Q: What does r2SCAN+rVV10 give for the (100) facet of Co2Ge3O8 (C2/m) (14.3 Å film) (remark: doubtful: the cells may be in different spin or electronic states, so their differences needn't come from the stated change)?
A: The EA is 4.0 eV.

Q: What does r2SCAN meta-GGA give for Bi2Ag5O6 (P-31m)?
A: The cell parameter a is 6.084 Å and the c-axis length is 6.437 Å.

Task: estimate the r2SCAN+rVV10 result for a Si_Se center in tetradymite-type Bi2Se2Te (1 in 14).
Answer: ΔE_sub 2.8 eV

Task: estimate the r2SCAN meta-GGA result for a Ti_Ge center in magnesium orthogermanate (Mg2GeO4) (Imma) (1 in 4).
Answer: cell parameter a 5.900 Å, b-axis length 5.907 Å, c-axis length 8.371 Å, avg. dopant–NN distance (6 neighbors) 1.977 Å and relative change in volume per atom 0.956 %

Task: estimate the DFT (PBEsol) result for a (100) thin film of Sn4Au3 (about 8 Å thick (on the ordered crystal's own axes)).
Answer: cell parameter a 4.529 Å, b-axis length 9.654 Å, average nearest-neighbor distance ⟨dNN⟩ 2.758 Å and vertical distance between the top and bottom atoms 6.703 Å

Task: estimate the DFT (PBEsol) result for a Cd_Ti center in orthorhombic perovskite BTO (12.5% Cd) (remark: doubtful: the moment doesn't fit the electron count, so bands are partly filled on this k-mesh).
Answer: net spin magnetic moment per cell 0.513 μ_B and highest spin magnetic moment among all atomic sites 0.036 μ_B

Q: What does DFT (PBEsol) give for VScYAsO8 (I-4m2)?
A: The polycrystalline transverse sound velocity is 3.558 km s⁻¹ and the elastic-constant Debye temperature TD is 513.6 K.

Task: estimate the HSE06 hybrid DFT result for the (110) facet of Sn4Ru (Ccce) (5.5 Å film) (remark: doubtful: it includes the strain energy of another functional's geometry).
Answer: E_surf 0.6 J m⁻²